Computed values

| formula | case | theory | remark | result |
|---|---|---|---|---|
| the gas-phase dissociative electron attachment e⁻ + 1-C4F8 → CF2CFCF2 + CF3⁻ | parent molecule: octafluoro-1-butene | ωB97M-V//ωB97X-D3(BJ) | not checked against measurements | thermochemical threshold energy at 0 K 1.90 eV |
| amorphous Si3N4 with 4.3 NH2 and 4.3 NH per nm² | bis(cyclopentadienyl)dimethylhafnium adsorbed on a full inhibitor layer of acetic acid (bound by AcOH + NH2* → C2H3O2* + NH3; 4.3 per nm²), less one molecule per cell,, 1.16 nm² cell, gas at 10 Pa | transition-state theory on r²SCAN+rVV10 | not checked against measurements; one patch of a glass that a learned potential made; the slab has a lower form; with estimated vibrations | log10 of the equilibrium fractional coverage by the intact molecule, ignoring reactions (250 °C) -5.8 |